formula  space group  theory  result
tetragonal Cs4AuSF  I4mm  r2SCAN+rVV10 shifted to the HSE06 gap  theoretical offset of the absorption onset above the band gap 0.11 eV; photon energy hν at the 10 per micron onset of direct absorption 3.10 eV; optical absorption coefficient for vertical transitions at a wavelength of 589 nm 0.00 per μm; ideal solar cell efficiency for a 0.5 μm thick absorber with direct absorption only 9.8 %
Sr3LaRhO6  R-3c  HSE06  theoretical bandgap 3.75 eV
rhombohedral Au-Ga-Sn compound Au6GaSn  R-3  r2SCAN  L* value 87; a* -1; b* (CIELAB color) 1; chroma in the CIE L*a*b* colour space 2
SrPdPt4  P-6m2  r2SCAN  shear modulus 73.5 GPa; Young's modulus (Y) 192 GPa; negative ratio of transverse to axial strain 0.31; density 14.5 g/cm^3; bulk modulus under hydrostatic loading 166 GPa; elastic anisotropy (universal index) 0.11